First-principles data

CsMoF6 (space group Immm, #71)
functional: r2SCAN+U
electrons per atom (filled shells, Cs 5p): 6.0
band centre from the valence band top (filled shells, Cs 5p): -6.40 eV
electrons per atom (filled shells, Mo 4d): 3.1
band centre from the valence band top (filled shells, Mo 4d): -5.41 eV
electrons per atom (filled shells, F 2p): 5.5
band centre from the valence band top (filled shells, F 2p): -4.24 eV